DFT results

Task: estimate the r²SCANh result for orthorhombic perovskite LaInO3.
Answer: calculated least direct gap 4.33 eV, calculated band gap with spin-orbit coupling 4.33 eV, density 7.17 g/cm³ and energy above competing phases -36 meV/atom

Task: estimate the r²SCAN result for ScHfSbO6 [No. 149].
Answer: calculated least direct gap 3.85 eV

Task: estimate the HSE result for sulvanite Cu3VS4 [No. 215].
Answer: calculated least direct gap 2.37 eV

Task: estimate the HSE result for BiSbTe3 [No. 160].
Answer: calculated least direct gap 0.64 eV

Task: estimate the HSE result for Sc2SeS2 [No. 71].
Answer: calculated least direct gap 2.59 eV, calculated band gap with spin-orbit coupling 2.10 eV, density 3.39 g/cm³ and energy above competing phases 17 meV/atom

Q: What does HSE give for rhombohedral perovskite BiAlO3?
A: The calculated least direct gap is 4.09 eV.

Q: What does HSE give for MnTi2S6 [No. 12]?
A: The calculated least direct gap is 0.88 eV.

Q: What does HSE give for Sr4(CN2)N2 [No. 62]?
A: The calculated least direct gap is 2.31 eV, the density is 4.08 g/cm³ and the energy above competing phases is -2 meV/atom.

Q: What does HSE give for ZnInAsSe [No. 31]?
A: The calculated least direct gap is 1.00 eV, the calculated band gap with spin-orbit coupling is 0.95 eV, the density is 5.36 g/cm³ and the energy above competing phases is 33 meV/atom.

Q: What does HSE give for Tl5SbO5 [No. 36]?
A: The calculated least direct gap is 2.06 eV.

Q: What does HSE give for RbAlS3 [No. 9]?
A: The calculated least direct gap is 3.65 eV.

Task: estimate the HSE result for ZrSi2O6 [No. 15].
Answer: calculated least direct gap 5.92 eV

Q: What does HSEsol give for Ca2PdH4 [Pnma]?
A: The calculated least direct gap is 2.61 eV, the calculated band gap with spin-orbit coupling is 2.43 eV, the density is 3.76 g/cm³ and the energy above competing phases is 2 meV/atom.

Q: What does HSE give for Rb2AlF5 [No. 123]?
A: The calculated least direct gap is 8.37 eV.

Task: estimate the HSE result for NdHfSbO6 [P312] (remark: 4f levels left out).
Answer: calculated least direct gap 5.42 eV

Q: What does HSEsol give for Cu2CdSnSeS3 [No. 8]?
A: The calculated least direct gap is 1.04 eV, the calculated band gap with spin-orbit coupling is 1.02 eV, the density is 5.15 g/cm³ and the energy above competing phases is 3 meV/atom.